Formula	Space group	System	Theory	Vacancy-induced change in total magnetic moment [μB]
MnThU$_{3}$N$_{8}$ (manganese thorium uranium nitride)	I4mm	neutral point defect $\mathrm{V_{N}}$	DFT-r2SCAN	2.11
B5 C7 N4 Rb1	P3m1	neutral point defect $\mathrm{V_{N}}$	DFT-r2SCAN	1
Ti$_{11}$Mo$_{5}$N$_{15}$ (titanium molybdenum nitride)	P4mm	neutral point defect $\mathrm{V_{N}}$	DFT-r2SCAN	0.00
Na3Mg2NbO6	Fddd	neutral Nb vacancy	DFT-r2SCAN	1
Cs1 O6 Pa1 Te1	Imma	neutral point defect $\mathrm{V_{O}}$	DFT-r2SCAN	0.00
Lu-Ni compound LuNi$_{3}$	P$\bar{4}$m2	neutral point defect $\mathrm{V_{Ni}}$	DFT-r2SCAN	-0.75
Pt-Al compound Pt$_{8}$Al	I4/mmm	neutral point defect $\mathrm{V_{Pt}}$	DFT-r2SCAN	0.00
Mn-Ru-Ga compound MnRu$_{3}$Ga$_{4}$	Im$\bar{3}$m	neutral point defect $\mathrm{V_{Mn}}$	DFT-r2SCAN	4.54
As6 Ba6 In2 Sr3 Te3	Aem2	neutral point defect $\mathrm{V_{Te}}$	r2SCAN+rVV10	1
Zr-Rh-Ga compound Zr$_{6}$RhGa$_{2}$	P$\bar{6}$2m	neutral point defect $\mathrm{V_{Ga}}$	DFT-r2SCAN	0.00
Li6Zn6V5SbO24	P1	neutral O vacancy	DFT-r2SCAN	0.00
Ba$_{3}$Nb$_{2}$O$_{7}$ (barium niobium oxide)	I4/mmm	neutral point defect $\mathrm{V_{O}}$	DFT-r2SCAN	0.24
CrZr$_{6}$Cl$_{12}$ (chromium zirconium chloride)	R$\bar{3}$	neutral point defect $\mathrm{V_{Cl}}$	r2SCAN+rVV10	1
Ca9Ge2S8	P2	neutral S vacancy	DFT-r2SCAN	0.00
Lu2Zn4ThO4S5	I-4m2	neutral O vacancy	DFT-r2SCAN	0.00
Sc$_{3}$Hf$_{2}$N$_{5}$ (scandium hafnium nitride)	R$\bar{3}$m	neutral point defect $\mathrm{V_{N}}$	DFT-r2SCAN	0.00